{"compound": "Zn7Se2Te5", "space_group": "R3m", "system": "-2.4% biaxial (0001) strain at constant perpendicular cell length", "method": "PBE", "nearest-neighbor distance averaged over all atoms [Å]": 2.552, "shortest Zn–neighbor distance in the first coordination shell [Å]": 2.460, "longest Zn–X distance (X = first-shell neighbor) [Å]": 2.650}
{"compound": "Ti5SnN6", "space_group": "C2/m", "system": "+4.5% biaxial (001) strain at constant perpendicular cell length", "method": "PBE", "nearest-neighbor distance averaged over all atoms [Å]": 2.186, "shortest Ti–neighbor distance in the first coordination shell [Å]": 2.139, "longest Ti–X distance (X = first-shell neighbor) [Å]": 2.410}